Relaxed structures from a DFT study of these cases:
- Mo(CO)6 adsorbed on a full inhibitor layer of trimethoxy(propyl)silane (bound by Si(nPr)(OMe)3 → SiC5H13O2* + CH3O*; 1.7 per nm²) on bare TiN(100)
- the reaction Mo(CO)6 → Mo(CO)5* + CO* at a full inhibitor layer of trimethoxy(propyl)silane (bound by Si(nPr)(OMe)3 → SiC5H13O2* + CH3O*; 1.7 per nm²) on bare TiN(100)
- the reaction [CH3O]* + Mo(CO)6 → [CH3O]Mo(CO)5* + CO at a full inhibitor layer of trimethoxy(propyl)silane (bound by Si(nPr)(OMe)3 → SiC5H13O2* + CH3O*; 1.7 per nm²) on bare TiN(100)
- Mo(CO)6 adsorbed on a full inhibitor layer of trimethoxy(propyl)silane (bound by Si(nPr)(OMe)3 → SiC5H13O2* + CH3O*; 1.7 per nm²), less one molecule per cell, on bare TiN(100)
- the reaction [CH3O]* + Mo(CO)6 → [CH3O]Mo(CO)5* + CO at a full inhibitor layer of trimethoxy(propyl)silane (bound by Si(nPr)(OMe)3 → SiC5H13O2* + CH3O*; 1.7 per nm²), less one molecule per cell, on bare TiN(100)

They can include metastable forms and reference structures, such as a clean host or a free molecule. Learned potentials proposed many of the starting structures, and made any amorphous part.

A slab (C24H48MoN80O15Si3Ti80, net moment 1 μB), relaxed in r2SCAN+rVV10 with the first 80 atoms held:
251
Lattice="13.3585 0 0 0 13.3585 0 0 0 30" pbc="T T F"
N 0 0 6
N 6.679 0 6
Ti 4.676 0.668 6
Ti 11.355 0.668 6
N 2.672 1.336 6
N 9.351 1.336 6
Ti 0.668 2.004 6
Ti 7.347 2.004 6
N 5.343 2.672 6
N 12.023 2.672 6
Ti 3.34 3.34 6
Ti 10.019 3.34 6
N 1.336 4.008 6
N 8.015 4.008 6
Ti 6.011 4.676 6
Ti 12.691 4.676 6
N 4.008 5.343 6
N 10.687 5.343 6
Ti 2.004 6.011 6
Ti 8.683 6.011 6
N 0 6.679 6
N 6.679 6.679 6
Ti 4.676 7.347 6
Ti 11.355 7.347 6
N 2.672 8.015 6
N 9.351 8.015 6
Ti 0.668 8.683 6
Ti 7.347 8.683 6
N 5.343 9.351 6
N 12.023 9.351 6
Ti 3.34 10.019 6
Ti 10.019 10.019 6
N 1.336 10.687 6
N 8.015 10.687 6
Ti 6.011 11.355 6
Ti 12.691 11.355 6
N 4.008 12.023 6
N 10.687 12.023 6
Ti 2.004 12.691 6
Ti 8.683 12.691 6
Ti 0 0 8.112
Ti 6.679 0 8.112
N 4.676 0.668 8.112
N 11.355 0.668 8.112
Ti 2.672 1.336 8.112
Ti 9.351 1.336 8.112
N 0.668 2.004 8.112
N 7.347 2.004 8.112
Ti 5.343 2.672 8.112
Ti 12.023 2.672 8.112
N 3.34 3.34 8.112
N 10.019 3.34 8.112
Ti 1.336 4.008 8.112
Ti 8.015 4.008 8.112
N 6.011 4.676 8.112
N 12.691 4.676 8.112
Ti 4.008 5.343 8.112
Ti 10.687 5.343 8.112
N 2.004 6.011 8.112
N 8.683 6.011 8.112
Ti 0 6.679 8.112
Ti 6.679 6.679 8.112
N 4.676 7.347 8.112
N 11.355 7.347 8.112
Ti 2.672 8.015 8.112
Ti 9.351 8.015 8.112
N 0.668 8.683 8.112
N 7.347 8.683 8.112
Ti 5.343 9.351 8.112
Ti 12.023 9.351 8.112
N 3.34 10.019 8.112
N 10.019 10.019 8.112
Ti 1.336 10.687 8.112
Ti 8.015 10.687 8.112
N 6.011 11.355 8.112
N 12.691 11.355 8.112
Ti 4.008 12.023 8.112
Ti 10.687 12.023 8.112
N 2.004 12.691 8.112
N 8.683 12.691 8.112
N 0.002 -0.001 10.198
N 6.685 0.002 10.23
Ti 4.661 0.69 10.222
Ti 11.379 0.65 10.228
N 9.355 1.337 10.232
Ti 0.67 1.978 10.235
Ti 7.334 2.001 10.21
N 5.341 2.674 10.247
Ti 3.341 3.327 10.22
Ti 10.033 3.331 10.229
N 1.333 4.003 10.237
N 8.004 4.001 10.236
Ti 5.971 4.672 10.212
Ti 12.687 4.677 10.233
N 10.691 5.347 10.236
Ti 2.022 6.027 10.231
Ti 8.689 6.001 10.226
N 0.005 6.669 10.231
N 6.673 6.676 10.229
Ti 4.657 7.344 10.218
Ti 11.365 7.348 10.193
N 2.669 8.021 10.249
N 9.357 8.019 10.242
Ti 0.657 8.667 10.238
Ti 7.333 8.687 10.227
N 5.339 9.35 10.236
N 12.024 9.352 10.237
Ti 3.345 10.002 10.192
Ti 10.046 10.035 10.205
N 1.336 10.691 10.243
N 8.025 10.687 10.226
Ti 6.012 11.364 10.22
Ti 12.672 11.373 10.239
N 4 12.022 10.227
Ti 1.991 12.725 10.22
Ti 8.713 12.691 10.203
N 2.665 1.341 10.263
N 12.035 2.665 10.268
N 4.001 5.34 10.261
N 10.69 12.028 10.261
Ti 9.449 1.321 12.213
Ti 1.351 4 12.223
Ti 8.043 4.098 12.218
Ti 10.657 5.258 12.22
Ti 6.661 6.66 12.213
Ti 9.242 8.023 12.228
Ti 1.279 10.7 12.209
Ti 8.047 10.699 12.205
Ti 4.011 12.11 12.196
N 4.675 0.664 12.336
N 11.341 0.68 12.325
N 0.671 2.022 12.329
Ti 5.221 2.718 12.287
Ti 12.031 2.695 12.339
N 3.324 3.341 12.337
N 6.023 4.676 12.316
Ti 0.091 6.632 12.272
N 4.68 7.359 12.312
Ti 2.635 7.918 12.297
N 0.66 8.693 12.342
Ti 5.485 9.352 12.282
Ti 12.037 9.471 12.28
N 10.008 10.012 12.326
N 2.026 12.675 12.324
N 8.688 12.698 12.314
Ti 6.672 13.232 12.255
Ti 13.343 13.351 12.307
N 10.01 3.336 12.375
N 12.686 4.669 12.37
N 2.002 5.993 12.397
N 8.677 6.014 12.399
N 7.358 8.681 12.406
N 12.696 11.346 12.371
N 6.016 11.352 12.362
Ti 2.64 1.312 12.536
Ti 4.005 5.368 12.505
N 7.381 2.022 12.621
Ti 10.663 12.026 12.552
N 11.301 7.324 12.658
N 3.327 10.065 12.676
Si 7.114 1.809 14.29
Si 11.677 7.468 14.313
Si 3.504 9.808 14.35
O 6.783 0.172 14.424
O 2.626 1.37 14.394
O 4.178 5.417 14.391
O 10.569 12.038 14.405
C 0.05 13.223 14.446
O 13.185 6.77 14.501
O 11.892 9.11 14.47
O 5.142 9.517 14.492
O 5.705 2.631 14.568
H 5.625 6.861 14.648
O 2.721 8.364 14.565
O 11.889 2.557 14.656
H 8.391 4.327 14.774
H 0.926 2.415 14.917
H 8.588 11.71 14.896
H 6.147 5.185 14.961
H 9.174 8.465 14.987
H 3.091 12.107 15.03
H 9.365 1.719 15.137
H 1.072 5.271 15.143
C 5.303 5.884 15.053
H 5.792 11.892 15.096
H 4.848 0.038 15.158
C 1.974 2.302 15.209
H 2.463 3.287 15.152
H 12.705 4.846 15.163
H 6.821 8.592 15.177
C 9.608 11.605 15.308
C 5.834 12.955 15.321
C 0.068 5.637 15.356
H 8.392 6.957 15.411
H 0.326 9.594 15.371
C 8.453 2.238 15.47
C 12.614 9.746 15.528
H 12.365 10.804 15.504
C 2.921 11.132 15.511
H 10.391 5.794 15.561
H 2.751 6.61 15.624
C 10.544 6.874 15.635
C 6.046 9.251 15.56
H 9.762 10.549 15.571
H 1.827 11.072 15.57
O 0.13 13.048 15.567
C 8.718 3.741 15.654
H 9.797 3.888 15.721
C 9.202 7.631 15.707
C 11.921 2.548 15.847
C 5.04 2.673 15.845
C 2.591 7.669 15.813
H 4.269 1.909 15.868
H 6.512 10.18 15.899
H 4.581 3.652 15.953
H 5.106 6.033 16.126
H 1.595 7.844 16.22
H 9.647 12.196 16.233
H 1.992 1.971 16.253
H 8.229 1.776 16.437
H 0.01 5.943 16.401
H 5.54 8.772 16.4
H 6.152 13.107 16.356
H 3.337 8.021 16.529
H 12.324 9.32 16.493
H 5.761 2.503 16.647
H 11.085 6.999 16.58
H 6.973 4.253 16.855
C 8.06 4.317 16.9
H 4.589 11.127 16.904
C 3.496 11.165 16.936
H 8.325 5.365 17.038
C 8.953 8.19 17.104
H 7.999 8.713 17.182
H 3.365 13.313 17.161
H 9.739 8.899 17.377
H 3.182 10.271 17.485
C 3.051 12.41 17.692
Mo 12.015 2.598 17.762
C 0.482 3.493 17.838
H 8.394 3.776 17.786
H 8.967 7.391 17.847
H 1.966 12.445 17.777
O 1.498 4.04 17.901
C 12.767 0.745 18.167
C 10.243 1.705 18.216
C 11.231 4.419 18.177
O 9.27 1.164 18.525
O 10.814 5.448 18.508
O 13.107 13.052 18.494
H 3.472 12.441 18.698

A slab (C18H48N80O9Si3Ti80), relaxed in r2SCAN+rVV10 with the first 80 atoms held:
238
Lattice="13.3585 0 0 0 13.3585 0 0 0 25" pbc="T T F"
N 0 0 6
N 6.679 0 6
Ti 4.676 0.668 6
Ti 11.355 0.668 6
N 2.672 1.336 6
N 9.351 1.336 6
Ti 0.668 2.004 6
Ti 7.347 2.004 6
N 5.343 2.672 6
N 12.023 2.672 6
Ti 3.34 3.34 6
Ti 10.019 3.34 6
N 1.336 4.008 6
N 8.015 4.008 6
Ti 6.011 4.676 6
Ti 12.691 4.676 6
N 4.008 5.343 6
N 10.687 5.343 6
Ti 2.004 6.011 6
Ti 8.683 6.011 6
N 0 6.679 6
N 6.679 6.679 6
Ti 4.676 7.347 6
Ti 11.355 7.347 6
N 2.672 8.015 6
N 9.351 8.015 6
Ti 0.668 8.683 6
Ti 7.347 8.683 6
N 5.343 9.351 6
N 12.023 9.351 6
Ti 3.34 10.019 6
Ti 10.019 10.019 6
N 1.336 10.687 6
N 8.015 10.687 6
Ti 6.011 11.355 6
Ti 12.691 11.355 6
N 4.008 12.023 6
N 10.687 12.023 6
Ti 2.004 12.691 6
Ti 8.683 12.691 6
Ti 0 0 8.112
Ti 6.679 0 8.112
N 4.676 0.668 8.112
N 11.355 0.668 8.112
Ti 2.672 1.336 8.112
Ti 9.351 1.336 8.112
N 0.668 2.004 8.112
N 7.347 2.004 8.112
Ti 5.343 2.672 8.112
Ti 12.023 2.672 8.112
N 3.34 3.34 8.112
N 10.019 3.34 8.112
Ti 1.336 4.008 8.112
Ti 8.015 4.008 8.112
N 6.011 4.676 8.112
N 12.691 4.676 8.112
Ti 4.008 5.343 8.112
Ti 10.687 5.343 8.112
N 2.004 6.011 8.112
N 8.683 6.011 8.112
Ti 0 6.679 8.112
Ti 6.679 6.679 8.112
N 4.676 7.347 8.112
N 11.355 7.347 8.112
Ti 2.672 8.015 8.112
Ti 9.351 8.015 8.112
N 0.668 8.683 8.112
N 7.347 8.683 8.112
Ti 5.343 9.351 8.112
Ti 12.023 9.351 8.112
N 3.34 10.019 8.112
N 10.019 10.019 8.112
Ti 1.336 10.687 8.112
Ti 8.015 10.687 8.112
N 6.011 11.355 8.112
N 12.691 11.355 8.112
Ti 4.008 12.023 8.112
Ti 10.687 12.023 8.112
N 2.004 12.691 8.112
N 8.683 12.691 8.112
N 6.683 0.002 10.235
Ti 11.348 0.643 10.2
Ti 4.657 0.695 10.23
N 9.35 1.335 10.23
Ti 0.698 1.993 10.2
Ti 7.339 1.996 10.209
N 5.345 2.674 10.248
N 12.037 2.665 10.235
Ti 3.346 3.328 10.224
Ti 10.019 3.335 10.224
N 1.337 4.008 10.231
N 8.002 4.002 10.235
Ti 5.973 4.67 10.213
Ti 12.69 4.696 10.218
N 10.689 5.349 10.232
Ti 2.023 6.023 10.239
Ti 8.69 6.005 10.221
N 0.006 6.673 10.229
N 6.673 6.677 10.229
Ti 4.657 7.348 10.218
Ti 11.364 7.353 10.188
N 2.668 8.019 10.246
N 9.355 8.02 10.24
Ti 0.657 8.664 10.245
Ti 7.334 8.689 10.227
N 12.021 9.346 10.242
N 5.339 9.352 10.239
Ti 3.343 10.003 10.193
Ti 10.044 10.037 10.21
N 1.334 10.69 10.236
N 8.022 10.687 10.228
Ti 12.665 11.343 10.226
Ti 6.008 11.368 10.228
N 4.005 12.022 10.226
Ti 2.017 12.714 10.203
Ti 8.709 12.688 10.208
N 0.001 13.355 10.232
N 2.669 1.342 10.265
N 4.003 5.341 10.264
N 10.689 12.024 10.261
Ti 9.457 1.317 12.212
Ti 12.045 2.684 12.209
Ti 1.354 4.002 12.216
Ti 8.04 4.096 12.212
Ti 10.657 5.248 12.214
Ti 6.662 6.662 12.211
Ti 9.243 8.024 12.222
Ti 1.265 10.713 12.202
Ti 8.044 10.7 12.21
Ti 4.012 12.118 12.197
Ti 13.345 13.353 12.218
N 0.653 2.004 12.345
Ti 5.215 2.716 12.286
N 3.322 3.339 12.349
N 6.025 4.674 12.322
Ti 0.088 6.632 12.267
N 4.68 7.366 12.32
Ti 2.629 7.915 12.289
Ti 5.482 9.348 12.279
Ti 12.039 9.463 12.286
N 10.009 10.008 12.333
N 1.997 12.68 12.341
N 8.687 12.7 12.327
Ti 6.675 13.236 12.26
N 4.674 0.669 12.353
N 11.369 0.685 12.354
N 10.024 3.328 12.4
N 12.686 4.659 12.372
N 1.999 5.991 12.405
N 8.677 6.008 12.4
N 0.655 8.691 12.356
N 7.359 8.682 12.415
N 6.014 11.355 12.371
N 12.703 11.367 12.394
Ti 2.625 1.309 12.525
Ti 4.012 5.375 12.486
Ti 10.674 12.022 12.523
N 7.392 2.021 12.644
N 11.294 7.308 12.684
N 3.322 10.065 12.656
Si 7.118 1.821 14.303
Si 11.649 7.418 14.335
Si 3.468 9.834 14.327
O 2.597 1.348 14.43
O 4.184 5.447 14.402
O 10.576 11.995 14.414
O 6.768 0.189 14.488
O 13.165 6.735 14.548
O 11.846 9.057 14.532
O 5.102 9.568 14.535
O 5.703 2.633 14.578
O 2.697 8.389 14.579
H 5.63 6.894 14.677
H 8.613 7.279 14.828
H 6.167 5.217 14.946
H 4.763 0.204 15.043
H 9.437 2.018 14.997
H 2.073 3.277 14.952
H 9.449 10.359 14.971
H 8.601 11.928 15.018
H 5.592 11.986 15.043
H 3.049 12.155 14.968
H 0.773 2.067 15.092
H 12.79 4.746 15.064
H 1.123 5.286 15.12
C 5.312 5.904 15.058
C 1.857 2.223 15.211
H 6.889 8.901 15.244
C 9.573 11.435 15.19
C 0.093 5.574 15.332
H 1.693 11.151 15.295
C 5.694 13.043 15.285
H 10.409 5.608 15.397
H 12.393 10.791 15.437
C 2.786 11.185 15.411
C 8.484 2.274 15.484
H 0.249 9.468 15.53
H 8.513 3.368 15.592
H 4.274 3.625 15.631
H 2.827 6.632 15.613
C 10.528 6.678 15.626
C 5.979 9.358 15.634
C 12.545 9.72 15.581
C 5.046 2.885 15.823
C 9.148 7.318 15.787
C 2.61 7.68 15.815
H 9.262 8.378 16.038
H 5.128 6.025 16.139
H 6.239 10.309 16.106
H 4.594 1.97 16.209
H 1.606 7.796 16.229
H 2.098 2.102 16.279
H 9.808 11.528 16.263
H 5.93 13.158 16.348
H 13.353 5.804 16.396
H 5.532 8.693 16.376
H 5.765 3.282 16.546
H 3.338 8.065 16.536
H 8.152 5.569 16.586
H 11.059 6.706 16.589
H 12.141 9.42 16.553
H 8.412 0.51 16.714
C 8.31 6.618 16.85
C 8.442 1.594 16.858
C 3.131 11.206 16.905
H 7.328 7.08 16.963
H 4.218 11.19 17.038
H 2.941 13.348 17.112
H 10.573 1.663 17.211
H 7.521 1.863 17.387
H 2.753 10.302 17.394
H 1.471 12.466 17.498
C 2.559 12.442 17.59
C 9.649 1.96 17.713
H 8.811 6.644 17.821
H 9.694 3.039 17.883
H 9.62 1.467 18.687
H 2.813 12.475 18.651

A slab (C24H48MoN80O15Si3Ti80), relaxed in r2SCAN+rVV10 with the first 80 atoms held:
251
Lattice="13.3585 0 0 0 13.3585 0 0 0 30" pbc="T T F"
N 0 0 6
N 6.679 0 6
Ti 4.676 0.668 6
Ti 11.355 0.668 6
N 2.672 1.336 6
N 9.351 1.336 6
Ti 0.668 2.004 6
Ti 7.347 2.004 6
N 5.343 2.672 6
N 12.023 2.672 6
Ti 3.34 3.34 6
Ti 10.019 3.34 6
N 1.336 4.008 6
N 8.015 4.008 6
Ti 6.011 4.676 6
Ti 12.691 4.676 6
N 4.008 5.343 6
N 10.687 5.343 6
Ti 2.004 6.011 6
Ti 8.683 6.011 6
N 0 6.679 6
N 6.679 6.679 6
Ti 4.676 7.347 6
Ti 11.355 7.347 6
N 2.672 8.015 6
N 9.351 8.015 6
Ti 0.668 8.683 6
Ti 7.347 8.683 6
N 5.343 9.351 6
N 12.023 9.351 6
Ti 3.34 10.019 6
Ti 10.019 10.019 6
N 1.336 10.687 6
N 8.015 10.687 6
Ti 6.011 11.355 6
Ti 12.691 11.355 6
N 4.008 12.023 6
N 10.687 12.023 6
Ti 2.004 12.691 6
Ti 8.683 12.691 6
Ti 0 0 8.112
Ti 6.679 0 8.112
N 4.676 0.668 8.112
N 11.355 0.668 8.112
Ti 2.672 1.336 8.112
Ti 9.351 1.336 8.112
N 0.668 2.004 8.112
N 7.347 2.004 8.112
Ti 5.343 2.672 8.112
Ti 12.023 2.672 8.112
N 3.34 3.34 8.112
N 10.019 3.34 8.112
Ti 1.336 4.008 8.112
Ti 8.015 4.008 8.112
N 6.011 4.676 8.112
N 12.691 4.676 8.112
Ti 4.008 5.343 8.112
Ti 10.687 5.343 8.112
N 2.004 6.011 8.112
N 8.683 6.011 8.112
Ti 0 6.679 8.112
Ti 6.679 6.679 8.112
N 4.676 7.347 8.112
N 11.355 7.347 8.112
Ti 2.672 8.015 8.112
Ti 9.351 8.015 8.112
N 0.668 8.683 8.112
N 7.347 8.683 8.112
Ti 5.343 9.351 8.112
Ti 12.023 9.351 8.112
N 3.34 10.019 8.112
N 10.019 10.019 8.112
Ti 1.336 10.687 8.112
Ti 8.015 10.687 8.112
N 6.011 11.355 8.112
N 12.691 11.355 8.112
Ti 4.008 12.023 8.112
Ti 10.687 12.023 8.112
N 2.004 12.691 8.112
N 8.683 12.691 8.112
N 6.683 0.001 10.237
Ti 11.38 0.633 10.217
Ti 4.667 0.686 10.237
N 9.357 1.33 10.23
Ti 0.669 1.977 10.218
Ti 7.335 1.996 10.198
N 5.343 2.672 10.246
N 12.033 2.66 10.23
Ti 3.347 3.337 10.213
Ti 10.033 3.325 10.216
N 1.338 4.007 10.224
N 8.007 3.999 10.228
Ti 5.977 4.672 10.198
Ti 12.696 4.674 10.225
N 10.693 5.342 10.222
Ti 2.019 6.038 10.246
Ti 8.69 6.002 10.215
N 0.01 6.678 10.236
N 6.671 6.678 10.221
Ti 11.369 7.339 10.205
Ti 4.653 7.357 10.215
N 9.356 8.017 10.233
Ti 7.327 8.69 10.223
N 5.328 9.358 10.24
Ti 3.328 10.015 10.162
Ti 10.044 10.037 10.199
N 8.021 10.686 10.223
Ti 6.006 11.364 10.229
Ti 12.689 11.368 10.23
N 3.998 12.022 10.247
Ti 1.981 12.71 10.237
Ti 8.7 12.691 10.202
N 2.669 1.341 10.274
N 4.004 5.349 10.257
N 2.67 8.033 10.261
Ti 0.669 8.694 10.253
N 12.025 9.352 10.252
N 1.341 10.693 10.267
N 10.687 12.023 10.255
N 0.004 13.353 10.274
Ti 9.444 1.319 12.203
Ti 1.36 4.021 12.217
Ti 8.036 4.091 12.201
Ti 10.657 5.244 12.2
Ti 6.669 6.661 12.202
Ti 9.239 8.02 12.208
Ti 8.038 10.695 12.203
Ti 4.02 12.104 12.229
N 11.333 0.661 12.336
N 0.67 2.034 12.286
Ti 5.237 2.712 12.28
Ti 12.031 2.687 12.271
N 3.345 3.347 12.303
N 6.039 4.669 12.294
Ti 0.09 6.624 12.277
N 4.684 7.365 12.298
Ti 2.632 7.932 12.329
N 0.652 8.687 12.349
Ti 5.483 9.343 12.296
Ti 12.034 9.452 12.287
N 10.001 9.997 12.303
N 12.627 11.34 12.311
N 2.069 12.733 12.312
N 8.682 12.698 12.312
Ti 6.676 13.245 12.268
N 4.678 0.674 12.368
Ti 2.628 1.342 12.447
N 10.007 3.33 12.352
N 12.687 4.666 12.353
N 2.016 6.003 12.417
N 8.679 6.002 12.389
N 7.361 8.678 12.401
Ti 1.251 10.73 12.359
N 6.026 11.355 12.378
Ti 4.032 5.378 12.457
Ti 10.654 12.014 12.537
Ti 13.351 13.324 12.499
N 11.3 7.303 12.616
N 7.395 2.023 12.665
N 3.35 10.104 12.826
Si 7.142 1.833 14.339
Si 11.591 7.363 14.292
C 0.711 12.232 14.308
O 4.313 5.402 14.356
O 1.013 11.039 14.428
O 10.489 11.905 14.393
O 6.78 0.199 14.496
O 2.351 1.626 14.484
O 11.867 2.584 14.486
H 1.349 3.439 14.469
O 13.113 6.71 14.522
H 5.839 6.789 14.541
O 11.728 8.991 14.529
O 5.225 9.332 14.468
Si 3.582 9.713 14.474
O 5.72 2.636 14.631
H 3.135 3.559 14.575
O 2.732 8.288 14.571
C 12.621 1.696 14.741
H 8.519 7.135 14.816
H 9.31 10.272 14.833
C 2.273 2.973 14.881
H 9.113 3.095 14.879
H 4.747 0.141 14.951
H 6.266 5.105 14.961
C 5.454 5.848 14.991
H 8.51 11.867 14.971
H 5.638 11.96 15.006
H 12.749 4.741 15.129
C 9.458 11.327 15.126
H 7.001 8.667 15.206
C 5.685 13.02 15.246
H 1.062 5.331 15.266
H 10.341 5.489 15.271
H 9.794 0.669 15.437
C 0.016 5.595 15.39
H 2.933 6.448 15.445
C 8.491 2.421 15.487
C 10.466 6.552 15.531
C 6.162 9.275 15.534
Mo 0.621 0.598 15.639
H 3.1 11.793 15.56
C 9.097 7.196 15.748
C 2.664 7.461 15.737
H 12.07 10.65 15.66
C 12.134 9.575 15.774
H 6.531 10.275 15.782
C 5.148 2.705 15.947
H 4.322 2.001 16.023
H 2.161 3.058 15.967
H 5.257 6.087 16.049
H 9.222 8.261 15.97
H 13.158 9.283 16.002
C 3.339 10.802 15.963
H 4.782 3.716 16.11
H 1.654 7.499 16.142
C 9.399 1.383 16.17
H 9.687 11.351 16.199
H 8.034 3.059 16.255
H 5.845 13.15 16.319
H 13.205 5.88 16.43
H 5.711 8.828 16.424
H 11.01 6.538 16.485
H 3.364 7.815 16.499
H 4.304 10.922 16.466
H 10.272 1.902 16.575
H 8.162 5.463 16.648
H 11.458 9.25 16.57
C 12.623 12.97 16.647
H 5.902 2.464 16.702
H 1.693 9.551 16.663
H 7.873 0.031 16.925
C 2.168 0.174 16.937
C 8.321 6.521 16.872
C 0.251 2.001 17.006
H 7.344 6.981 17.027
C 2.275 10.403 17.008
H 1.55 11.214 17.107
C 8.7 0.639 17.297
O 11.835 12.424 17.3
O 3.015 0.181 17.717
O 13.255 2.769 17.797
H 8.874 6.58 17.812
H 9.395 13.331 17.809
O 2.298 5.148 17.879
H 8.298 1.338 18.037
H 3.586 9.257 18.316
C 3.252 4.872 18.412
C 2.88 10.093 18.369
H 3.424 10.956 18.757
H 2.11 9.827 19.096
